Simulation summary

Task: estimate the ωB97M-V//r2SCAN+rVV10 result for the reaction AlBr2* + F* → Al vacancy + AlFBr2(g) at a top Al atom (originally bonded to 5 F) on alpha-AlF3(11-20) (1.39 nm² cell) (remark: not checked against measurements; a state may be metastable).
Answer: desorption energy of the etch product 3.50 eV

Task: estimate the ωB97M-V//r2SCAN+rVV10 result for the reaction Hf(NMe3)2* + 4 F* → Hf vacancy + HfF4(NMe3)2(g) at a top Hf atom (originally bonded to 6 F; already out on the surface, 6.3 Å from its lattice site) on F-terminated m-HfO2(-111) (18.3 F nm⁻²) (in a rebuilt form of the surface, 1.31 nm² cell) (remark: not checked against measurements; includes a rearrangement of the surface; the surface has many rebuilt forms, and lower ones may exist; the surface is metastable, as it has a lower form).
Answer: desorption energy of the etch product 3.67 eV

Task: estimate the r2SCAN+rVV10 result for the reaction Zr(CH3CN)* + 4 F* → ZrF4(CH3CN)(g) at the added Zr atom (originally bonded to 6 F) on β-ZrF4(100) with one additional formula unit of ZrF4 (1.54 nm² cell) (remark: not checked against measurements).
Answer: desorption energy of the etch product 2.67 eV